formula; space group; case; functional; result; measured
Mo2TcB2; P4/mbm; (211) surface; DFT-r2SCAN; surface energy σ 2.82 J/m2; -
Cr2GeTe3; #187; -; r2SCAN+rVV10; atomic volume 24.6 Å³/atom; -
FeCuYBaO5; #99; (100) slab; r2SCAN+U; surface energy σ 1.33 J/m2; -
Cs8MnGa7O16(OH)4; P1; -; r2SCAN+rVV10; formation enthalpy -1.84 eV atom⁻¹; -
PtZrGe; #216; -; DFT-r2SCAN; formation enthalpy -1.13 eV atom⁻¹; -
Zr2Mn2Y2CaNaO12; #9; (010) slab; DFT-r2SCAN; surface energy σ 1.25 J/m2; -
Co2La; #141; (100) slab; DFT-r2SCAN; surface energy σ 1.41 J/m2; -
GaAuSiO5; #63; -; DFT-r2SCAN; atomic volume 12.9 Å³/atom; -
GaSc2O4; #15; -; DFT-r2SCAN; calculated energy band gap 2.87 eV; -
Au2O3; #2; NM calculation; DFT-r2SCAN; "density 11.14 g/cm³; cohesive energy 3.13 eV atom⁻¹; density of states at the Fermi level 0.326 per eV per atom"; Au2O3 (Fdd2): density 10.61 g/cm³
ScTi3N5; Cm; -; DFT-r2SCAN; net spin moment 0.00 Bohr magnetons per atom; -
Bi9AgLi26; #157; -; r2SCAN+rVV10; "G 23.7 GPa; elastic modulus 57 GPa"; -
Al3B8; #69; -; DFT-r2SCAN; atomic volume 8.9 Å³/atom; -
CuSiO3; #36; -; r2SCAN+U; formation enthalpy -2.15 eV atom⁻¹; -
ordered Li3Mg3Ga0.5Al0.5P4; #216; gap: own, wavelength: 1030, thickness: 500; r2SCAN with independent particles and r2SCANh's gap, where absorption reaches 1 per μm; photon energy at α = 1 × 10⁴ cm⁻¹ 2.66 eV; -
Heusler Co2FeIn; Fm-3m; double counting: fixed, bands: r2scan, kelvin: 600; r2SCAN+DMFT at 600 K with a fixed double counting, paramagnetic; "DMFT gap in the paramagnetic phase 0.0 eV; max. long-lived local moment mz (DMFT, PM phase) 2.68 μ_B; max. local √⟨m_z²⟩ (DMFT) 2.87 μ_B"; -
La3NiInS7; P63; -; DFT-r2SCAN; formation enthalpy -1.73 eV atom⁻¹; -
Ni12OsTa7Te12; P2/m; -; r2SCAN+rVV10; "energy relative to competing phases 44 meV per atom; cohesive energy 5.23 eV atom⁻¹; density of states at the Fermi level 0.51 per eV per atom"; -
Mn6TaTi; #225; -; DFT-r2SCAN; B0 129 GPa; -
WZn2O5; #14; -; DFT-r2SCAN; atomic volume 11.9 Å³/atom; -
NbW2Mn4B4; I4/mmm; -; DFT-r2SCAN; B0 275 GPa; -
CrNi2Se3; #59; -; r2SCAN+rVV10; "density 5.84 g/cm³; energy relative to competing phases 117 meV per atom; cohesive energy 4.01 eV atom⁻¹; density of states at the Fermi level 0.37 per eV per atom"; -
IrFe4; #87; (310) slab; DFT-r2SCAN; surface energy σ 2.54 J/m2; -
CdMnGeO4; P4122; (110) surface; r2SCAN+U+rVV10; surface energy σ 1.21 J/m2; -